At the transition-state theory on optB88-vdW//r2SCAN+rVV10 level, the reaction N-H* + Mo(C6H6)2 → N-Mo(C6H6)(C6H6·H)* on (0001) surface of β-Si3N4 with 6.0 OH and 6.0 NH groups per square nanometre (1.50 nm² supercell, gas pressure 10 Pa) (remark: r2SCAN+rVV10 missed its lab check on sticking probabilities; a higher saddle may lie on the way; a lower path may exist; a structure isn't fully relaxed; from a constrained structure, not a true saddle; its electronic state is in doubt; the path runs on past a lower product; the path was followed in a higher electronic state; the product can fall back, so it assumes a further step that takes 1 s; the saddle may be that of another motion; the slab has a lower form; with estimated vibrations) shows a common logarithm of the net per-site reaction rate in s⁻¹ at 150 °C, competition from other reactions ignored of -34.1, a common logarithm of the net per-site reaction rate in s⁻¹ at 250 °C, competition from other reactions ignored of -30.2, a common logarithm of the net per-site reaction rate in s⁻¹ at 350 °C, competition from other reactions ignored of -27.6 and a common logarithm of the net per-site reaction rate in s⁻¹ at 450 °C, competition from other reactions ignored of -25.6.
At the transition-state theory on r2SCAN+rVV10 level, the reaction HfCp(NMe2)3 → Hf(C5H5)(NMe2)2* + NMe2* (HfCp(NMe2)3 = (cyclopentadienyl)tris(dimethylamido)hafnium) at a full inhibitor layer of iodoethane (bound by EtI → C2H5* + I*; 2.7 per nm²) on bare Cu(111) (1.48 nm² cell, gas at 10 Pa) (remark: not checked against measurements; a structure isn't fully relaxed; from a constrained structure, not a true saddle; the final products' energy is unknown; the inhibitors move aside, over an unknown barrier; with estimated vibrations) shows a common logarithm of the net per-site reaction rate in s⁻¹ at 150 °C, competition from other reactions ignored of -19.2, a common logarithm of the net per-site reaction rate in s⁻¹ at 250 °C, competition from other reactions ignored of -16.6 and a common logarithm of the net per-site reaction rate in s⁻¹ at 350 °C, competition from other reactions ignored of -14.8.
At the transition-state theory on optB88-vdW//r2SCAN+rVV10 level, the reaction O-H* + MoCl5 → O-MoCl4* + HCl at a full inhibitor layer of methanethiol (bound by MeSH + OH* → CH3S* + H2O; 4.5 per nm²) on amorphous Al2O3 with 7.2×10¹⁴ OH/cm² (1.11 nm² supercell, gas pressure 10 Pa) (remark: not checked against measurements; one patch of a glass that a learned potential made; the slab has a lower form; with estimated vibrations) shows a common logarithm of the net per-site reaction rate in s⁻¹ at 250 °C, competition from other reactions ignored of -8.0, a common logarithm of the net per-site reaction rate in s⁻¹ at 400 °C, competition from other reactions ignored of -6.7 and a common logarithm of the net per-site reaction rate in s⁻¹ at 550 °C, competition from other reactions ignored of -5.9.
According to transition-state theory on r2SCAN+rVV10, the reaction O-H* + RuO4 → O-RuO3(OH)* at a full inhibitor layer of butanoic acid (bound by nPrCOOH + OH* → C4H7O2* + H2O; 3.4 per nm²) on amorphous SiO2 with 4.1×10¹⁴ OH/cm² (1.45 nm² supercell, gas pressure 10 Pa) (remark: not checked against measurements; an unconfirmed saddle; one patch of a glass that a learned potential made; the product can fall back, so it assumes a further step that takes 1 s; the slab has a lower form; with estimated vibrations) has a common logarithm of the net per-site reaction rate in s⁻¹ at 150 °C, competition from other reactions ignored of -28.2, a common logarithm of the net per-site reaction rate in s⁻¹ at 250 °C, competition from other reactions ignored of -25.1 and a common logarithm of the net per-site reaction rate in s⁻¹ at 350 °C, competition from other reactions ignored of -23.0.
According to transition-state theory on ωB97M-V//r2SCAN+rVV10, the reaction [C2H3O2]* + HfCp2Me2 → Me* + [C2H3O2]Hf(C5H5)2Me* (HfCp2Me2 = bis(cyclopentadienyl)dimethylhafnium) at a full inhibitor layer of acetic acid (bound by AcOH + OH* → C2H3O2* + H2O; 6.7 per nm²) on amorphous HfO2 with 6.7×10¹⁴ OH/cm² (1.19 nm² supercell, gas pressure 10 Pa) (remark: not checked against measurements; from a constrained structure, not a true saddle; one patch of a glass that a learned potential made; the product can fall back, so it assumes a further step that takes 1 s; with estimated vibrations) has a common logarithm of the net per-site reaction rate in s⁻¹ at 150 °C, competition from other reactions ignored of -26.0, a common logarithm of the net per-site reaction rate in s⁻¹ at 250 °C, competition from other reactions ignored of -24.0 and a common logarithm of the net per-site reaction rate in s⁻¹ at 350 °C, competition from other reactions ignored of -22.7.
According to transition-state theory on rev-vdW-DF2//r2SCAN+rVV10, the reaction Ru(tmm)(CO)3 → C7H5O3Ru* + H* (by C-H scission; Ru(tmm)(CO)3 = tricarbonyl(trimethylenemethane)ruthenium) at a full inhibitor layer of benzaldehyde (bound by benzaldehyde → C7H5O* + ½ H2; 2.5 per nm²) on clean Ru(0001) surface (1.57 nm² supercell, gas pressure 10 Pa) (remark: not checked against measurements; assumes that the H is carried off; the inhibitors move aside, over an unknown barrier; with estimated vibrations) has a common logarithm of the net per-site reaction rate in s⁻¹ at 150 °C, competition from other reactions ignored of -19.1, a common logarithm of the net per-site reaction rate in s⁻¹ at 250 °C, competition from other reactions ignored of -15.7 and a common logarithm of the net per-site reaction rate in s⁻¹ at 350 °C, competition from other reactions ignored of -13.4.
According to transition-state theory on rev-vdW-DF2//r2SCAN+rVV10, the reaction [C2H3O2]* + MoCl5 → Cl* + [C2H3O2]MoCl4* at a full inhibitor layer of acetic acid (bound by AcOH + OH* → C2H3O2* + H2O; 5.7 per nm²), less one molecule per cell, on wurtzite CoO(0001) with 5.7 bridging OH per nm² (a model of cobalt's native oxide) (1.40 nm² cell, gas at 10 Pa) (remark: not checked against measurements; from a constrained structure, not a true saddle; its electronic state is in doubt; other bonds change too; the product can fall back, so it assumes a further step that takes 1 s; this method nearly closes the oxide's gap; with estimated vibrations) has a common logarithm of the net per-site reaction rate in s⁻¹ at 250 °C, competition from other reactions ignored of -7.6, a common logarithm of the net per-site reaction rate in s⁻¹ at 400 °C, competition from other reactions ignored of -8.9 and a common logarithm of the net per-site reaction rate in s⁻¹ at 550 °C, competition from other reactions ignored of -9.7.
At the transition-state theory on rev-vdW-DF2//r2SCAN+rVV10 level, the reaction Ru(EtCp)2 → C14H17Ru* + H* (by C-H scission, on the surface's metal atoms; Ru(EtCp)2 = bis(ethylcyclopentadienyl)ruthenium) on clean TiN(100) surface (1.16 nm² supercell, gas pressure 10 Pa) (remark: this method missed its lab check on sticking probabilities; assumes that the H is carried off; crowded by its periodic images; its electronic state is in doubt) shows a common logarithm of the net per-site reaction rate in s⁻¹ at 150 °C, competition from other reactions ignored of -5.3, a common logarithm of the net per-site reaction rate in s⁻¹ at 250 °C, competition from other reactions ignored of -4.5, a common logarithm of the net per-site reaction rate in s⁻¹ at 350 °C, competition from other reactions ignored of -3.9 and a common logarithm of the net per-site reaction rate in s⁻¹ at 450 °C, competition from other reactions ignored of -3.4.
At the transition-state theory on r2SCAN+rVV10 level, the reaction AlMe3 → C3H8Al* + H* (by C-H scission; AlMe3 = trimethylaluminium) on clean Mo(110) surface (1.12 nm² supercell, gas pressure 10 Pa) (remark: this method missed its lab check on sticking probabilities; a lower path may exist; a lower, reacted state exists; with estimated vibrations) shows a common logarithm of the net per-site reaction rate in s⁻¹ at 150 °C, competition from other reactions ignored of 4.5, a common logarithm of the net per-site reaction rate in s⁻¹ at 250 °C, competition from other reactions ignored of 4.4, a common logarithm of the net per-site reaction rate in s⁻¹ at 350 °C, competition from other reactions ignored of 4.4 and a common logarithm of the net per-site reaction rate in s⁻¹ at 450 °C, competition from other reactions ignored of 4.4.
According to transition-state theory on optB88-vdW//r2SCAN+rVV10, the reaction Ru(chd)(CO)3 → Ru(chd)(CO)2* + CO (Ru(chd)(CO)3 = tricarbonyl(1,3-cyclohexadiene)ruthenium) on hydroxylated m-ZrO2(-111) with 4.5 bridging OH/nm² (1.33 nm² supercell, gas pressure 10 Pa) (remark: r2SCAN+rVV10 missed its lab check on sticking probabilities) has a common logarithm of the net per-site reaction rate in s⁻¹ at 150 °C, competition from other reactions ignored of -6.8, a common logarithm of the net per-site reaction rate in s⁻¹ at 250 °C, competition from other reactions ignored of -5.8, a common logarithm of the net per-site reaction rate in s⁻¹ at 350 °C, competition from other reactions ignored of -5.1 and a common logarithm of the net per-site reaction rate in s⁻¹ at 450 °C, competition from other reactions ignored of -4.6.
According to transition-state theory on optB88-vdW//r2SCAN+rVV10, the reaction Ru(tmm)(CO)3 → Ru(CO)3* + tmm* (Ru(tmm)(CO)3 = tricarbonyl(trimethylenemethane)ruthenium) at a full inhibitor layer of aniline (bound by aniline → C6H6N* + H*; 4.5 per nm²) on bare C54-phase TiSi2(001) (1.57 nm² supercell, gas pressure 10 Pa) (remark: not checked against measurements; from a constrained structure, not a true saddle; the final products' energy is unknown; the inhibitors move aside, over an unknown barrier; the slab has a lower form; with estimated vibrations) has a common logarithm of the net per-site reaction rate in s⁻¹ at 150 °C, competition from other reactions ignored of -43.6, a common logarithm of the net per-site reaction rate in s⁻¹ at 250 °C, competition from other reactions ignored of -35.7 and a common logarithm of the net per-site reaction rate in s⁻¹ at 350 °C, competition from other reactions ignored of -30.3.
At the transition-state theory on r2SCAN+rVV10 level, the reaction MoO2Cl2 → MoO2Cl* + Cl* on clean CoSi2(111) surface with Si-Co-Si trilayer termination (1.10 nm² supercell, gas pressure 10 Pa) (remark: this method missed its lab check on sticking probabilities; a higher saddle may lie on the way; other bonds change too; the adsorbed molecule has a nearly broken bond; the product can fall back, so it assumes a further step that takes 1 s) shows a common logarithm of the net per-site reaction rate in s⁻¹ at 150 °C, competition from other reactions ignored of -0.8, a common logarithm of the net per-site reaction rate in s⁻¹ at 250 °C, competition from other reactions ignored of -0.7, a common logarithm of the net per-site reaction rate in s⁻¹ at 350 °C, competition from other reactions ignored of -0.6 and a common logarithm of the net per-site reaction rate in s⁻¹ at 450 °C, competition from other reactions ignored of -0.6.
According to transition-state theory on r2SCAN+rVV10, the reaction Ru(tmm)(CO)3 → Ru(tmm)(CO)2* + CO* (Ru(tmm)(CO)3 = tricarbonyl(trimethylenemethane)ruthenium) at a full inhibitor layer of ethanol (bound by EtOH → C2H5O* + ½ H2; 5.4 per nm²), less one molecule per cell, on clean Co(0001) surface (1.47 nm² supercell, gas pressure 10 Pa) (remark: not checked against measurements; from a constrained structure, not a true saddle; the product can fall back, so it assumes a further step that takes 1 s; the reference layer relaxed to a lower form; the top may be a constrained point on the way into the layer; with estimated vibrations) has a common logarithm of the net per-site reaction rate in s⁻¹ at 150 °C, competition from other reactions ignored of -9.4, a common logarithm of the net per-site reaction rate in s⁻¹ at 250 °C, competition from other reactions ignored of -10.5 and a common logarithm of the net per-site reaction rate in s⁻¹ at 350 °C, competition from other reactions ignored of -11.2.
According to transition-state theory on rev-vdW-DF2//r2SCAN+rVV10, the reaction HfCp(NMe2)3 → Hf(C5H5)(NMe2)2* + NMe2* (HfCp(NMe2)3 = (cyclopentadienyl)tris(dimethylamido)hafnium) at a full inhibitor layer of ethanol (bound by EtOH → C2H5O* + ½ H2; 6.7 per nm²), less one molecule per cell, on clean W(110) surface (1.48 nm² supercell, gas pressure 10 Pa) (remark: not checked against measurements; a higher saddle may lie on the way; a product has no bond to the surface, and might desorb; an unconfirmed saddle; its electronic state is in doubt; the product can fall back, so it assumes a further step that takes 1 s; the reference layer relaxed to a lower form; with estimated vibrations) has a common logarithm of the net per-site reaction rate in s⁻¹ at 150 °C, competition from other reactions ignored of -40.7, a common logarithm of the net per-site reaction rate in s⁻¹ at 250 °C, competition from other reactions ignored of -34.4 and a common logarithm of the net per-site reaction rate in s⁻¹ at 350 °C, competition from other reactions ignored of -31.4.
At the transition-state theory on r2SCAN+rVV10 level, the reaction Ru(CO)3(tmm·H)* + H2 → RuH(CO)3* + tmm·H2 on amorphous Ta2O5 with 4.7 OH per nm², carrying the product of O-H* + Ru(tmm)(CO)3 → O-Ru(CO)3(tmm·H)* (1.27 nm² cell, gas at 10 Pa) (remark: not checked against measurements; one patch of a glass that a learned potential made; the slab has a lower form; with estimated vibrations) shows a common logarithm of the net per-site reaction rate in s⁻¹ at 150 °C, competition from other reactions ignored of -10.2, a common logarithm of the net per-site reaction rate in s⁻¹ at 250 °C, competition from other reactions ignored of -7.7, a common logarithm of the net per-site reaction rate in s⁻¹ at 350 °C, competition from other reactions ignored of -6.0 and a common logarithm of the net per-site reaction rate in s⁻¹ at 450 °C, competition from other reactions ignored of -4.8.
According to transition-state theory on rev-vdW-DF2//r2SCAN+rVV10, the reaction Si-H* + MoCl5 → Si-MoCl4* + HCl at a full inhibitor layer of butylphosphonic acid (bound by BuPO3H2 + H* → PC4H10O3* + H2; 5.1 per nm²) on Si(100)-(2×1), with one H on each dimer atom (1.18 nm² cell, gas at 10 Pa) (remark: not checked against measurements; a surface atom is drawn up, over an unknown barrier; from a constrained structure, not a true saddle; its electronic state is in doubt; other bonds change too; the final products' energy is unknown; with estimated vibrations) has a common logarithm of the net per-site reaction rate in s⁻¹ at 250 °C, competition from other reactions ignored of -33.4, a common logarithm of the net per-site reaction rate in s⁻¹ at 400 °C, competition from other reactions ignored of -26.0 and a common logarithm of the net per-site reaction rate in s⁻¹ at 550 °C, competition from other reactions ignored of -21.2.